Simulation summary

We ran DFT (PBE) on a Si_Al center in rhombohedral AlGaMgO4 (R3m) (1 in 4) and found that its lattice parameter a is 3.083 Å, its length of lattice vector c is 28.35 Å, its mean dopant–neighbour distance over the 6 closest atoms is 1.907 Å and its per-atom volume change ΔV/V_0 is 4.534 %.
When B substituting for C in rock-salt GeC (Fm-3m) (1 in 16) is calculated with DFT (r2SCAN), the lattice parameter a is 4.363 Å, the mean dopant–neighbour distance over the 6 closest atoms is 2.229 Å and the per-atom volume change ΔV/V_0 is 1.307 %.
We ran DFT (PBEsol) on orthorhombic Ga3Al2Sb5 (Imm2) and found that its lattice parameter a is 4.354 Å, its lattice parameter b is 21.69 Å, its length of lattice vector c is 6.116 Å, its crystal density is 5.013 g/cm³, its mean NN distance is 2.652 Å and its separation of the closest pair of atoms is 2.646 Å.
When Ge substituting for Ga (site 1 of 4) in Ga4Al3PAs6 (R3m) (25% Ge) is calculated with DFT (PBEsol), the lattice parameter a is 4.047 Å, the length of lattice vector c is 67.22 Å, the mean dopant–neighbour distance over the 4 closest atoms is 2.413 Å and the per-atom volume change ΔV/V_0 is 1.194 %.
When chalcopyrite CuInSe2 (I-42d) is calculated with DFT (PBEsol), the lattice parameter a is 5.767 Å and the length of lattice vector c is 11.61 Å. When it is measured, a = 5.78, c = 11.62 Å.
When a P_O center in tetragonal Na4OBr2 (I4/mmm) (1 in 5) is calculated with DFT-LDA, the lattice parameter a is 4.554 Å, the length of lattice vector c is 14.62 Å, the mean dopant–neighbour distance over the 6 closest atoms is 2.570 Å and the per-atom volume change ΔV/V_0 is 8.030 %.
When Se substituting for N (site 4 of 6) in HfZr4TiN6 (Cm) (5.56% Se) is calculated with DFT (r2SCAN), the lattice parameter a is 12.35 Å, the lattice parameter b is 3.178 Å, the length of lattice vector c is 7.773 Å, the mean dopant–neighbour distance over the 6 closest atoms is 2.477 Å and the per-atom volume change ΔV/V_0 is 3.932 %.
When tetragonal Ca2WMoO8 (I-4) is calculated with DFT (PBE), the lattice parameter a is 5.292 Å, the length of lattice vector c is 11.53 Å, the crystal density is 5.016 g/cm³, the mean NN distance is 1.909 Å and the average nearest-neighbor distance around Ca (CN = 8) is 2.486 Å.